DFT results

Calculations on PbF4 [No. 43] (using the ZrF4 cell parameters) with DFT-r2SCAN yield a nearest-neighbor distance averaged over all atoms of 2.065 Å and a Pb-site bond length averaged over the 6 nearest neighbours of 2.117 Å. With DFT-r2SCAN, we obtain for K2ThCu2S4 [No. 12] ((100) biaxial strain, ε_∥ = +1.5%, ε_⊥ = 0) a nearest-neighbor distance averaged over all atoms of 2.599 Å, a shortest K–X distance (X in the first shell) of 3.210 Å and a distance from K to its farthest first-shell neighbor of 3.773 Å.